Calculated properties

Formula & Symmetry & Case & Method & Remark & Volume per atom [Å^3/atom] \\
\hline
MgTaReZn & F-43m & - & PBEsol & - & 15.7 \\
Sr2RuBiO6 & P4/mmm & - & PBE & - & 14.8 \\
MgZnO2 & I-42d & +1% biaxial strain in the (100) plane & PBEsol & - & 11.9 \\
BaCd$_{4}$La & F$\bar{4}$3m, No. 216 & uniaxial strain ∥ [001]: -0.75% & PBEsol & - & 26.6 \\
Cd6SSe2Te3 & P3m1 & - & optB88-vdW & - & 32.5 \\
AgCu$_{5}$Sn$_{2}$ & Pmm2, No. 25 & - & PBEsol & - & 14.6 \\
NiCu & C2/m, No. 12 & uniaxial strain ∥ [010]: +2.4% & EAM (force field) & - & 11.5 \\
cubic Fe1 Ni2 Ru1 & Fm-3m, no. 225 & - & PBE & not the ground state; doubtful & 12.1 \\
Fe$_{5}$SnN$_{6}$ & C2/m, No. 12 & - & PBEsol & - & 9.0 \\
YLuRu$_{6}$C$_{4}$ & P6/mmm, No. 191 & (0001) plane strained biaxially by +2.25% & r2SCAN & - & 12.8 \\
Cd$_{4}$HfSnO$_{8}$ & P2/m, No. 10 & (010) plane strained biaxially by -1% & MACE-MPA-0 (machine-learned potential) & - & 13.1 \\
Fe$_{3}$Co$_{3}$Ga$_{2}$C & P4mm, No. 99 & P = 1.5 GPa & PET-OMat-S (machine-learned potential) & - & 11.0 \\
Ni$_{3}$In$_{2}$Bi$_{2}$ & C2/m, No. 12 & (100) plane strained biaxially by +1.5% & CHGNet 0.3.0 (machine-learned potential) & - & 19.9 \\
Ca$_{3}$Ag$_{3}$As$_{2}$P & P$\bar{6}$2c, No. 190 & - & PBEsol & - & 20.2 \\
Li$_{2}$NbBiSe$_{6}$ & R$\bar{3}$, No. 148 & P = 1.5 GPa & PBEsol & - & 21.4 \\
Mn$_{2}$Pd$_{3}$Ag$_{3}$ & I4mm, No. 107 & uniaxial strain ∥ [001]: -0.75% & PBE & - & 16.1 \\